Computed values

Crystal; Symmetry; Case; Method; Remark; net spin magnetization integrated over the cell [Bohr magnetons]; Highest spin magnetic moment among all atomic sites [Bohr magnetons]
GaInN2; P3m1; neutral In vacancy defect (VIn) (site 2 of 3), supercell of 36 atoms; PBE; -; 3; 0.500
Al4GaAs3Sb2; Cm; Si atom occupying a Sb lattice site (SiSb) (site 1 of 2), 1-in-6 replacement; PBEsol; doubtful; 0.075; 0.006
HfZrSe4; -; neutral Zr vacancy in a sheet, 24-atom cell; PBEsol; doubtful: the moment doesn't fit the electron count, so bands are partly filled on this k-mesh; 1.5; 0.235
Sn3GeSi2N8; Pm; C atom occupying a N lattice site (CN) (site 2 of 8), with 12.5% carbon; PBE+D3(BJ); doubtful; 0.111; 0.048
InGa3Al2Sb6; P3m1; neutral Al vacancy (site 1 of 2), 36-atom cell; PBEsol; doubtful: the moment doesn't fit the electron count, so bands are partly filled on this k-mesh; 0.556; 0.058
AlGa2PAs2; I-4m2; neutral Ga vacancy defect (VGa), 30-atom supercell, +2% in-plane biaxial strain, (001)-oriented in the ordered crystal's frame; r2SCAN; doubtful: the moment doesn't fit the electron count, so bands are partly filled on this k-mesh; 2.782; 0.203
AlCsO2; Fd-3m; Zn atom occupying an Al lattice site (ZnAl), 1-in-8 replacement; LDA; -; 1; 0.151
Al2O3; R3m; neutral Al vacancy (5-fold site), 35-atom cell; LDA; -; 2.969; 0.412